A nearest-neighbor Cl_i–S_Si pair in diamond cubic silicon (space group No. 227) (charge 0, spin 1/2, about Cs symmetry, nucleus: Si with 4 Si at 2.35 to 2.36 Å, 3.4 Å from the atom with the most spin) was studied in DD-PBE0 on HSE06 geometries (remark: the isotropic part lacks core polarization), where its ²⁹Si isotropic hyperfine coupling constant equals -29.8 MHz and its axial spin-dipolar term b of the ²⁹Si A-tensor (A∥ = a_iso + 2b) equals 1.17 MHz.